DFT results

[GGA-PBEsol] K2Sb2SSe3 [No. 1]: direction-averaged hole mass m_h (harmonic mean) = 1.120 m0, G_VRH = 8.14 GPa, Young's modulus E in the Hill approximation = 20.85 GPa, Voigt-Reuss-Hill Poisson ratio ν_VRH = 0.280, v_L (polycrystal) = 2.608 km/s, transverse wave speed c_T in a polycrystalline solid = 1.442 km/s
[r²SCAN] MgCd3ZnTe5 [R3m]: direction-averaged hole mass m_h (harmonic mean) = 0.269 m0
[GGA-PBEsol] Ra4Sr2Se5S [C2/m] (remark: doubtful): direction-averaged hole mass m_h (harmonic mean) = 0.455 m0
[rVV10] BiTeS2 [No. 5]: direction-averaged hole mass m_h (harmonic mean) = 0.492 m0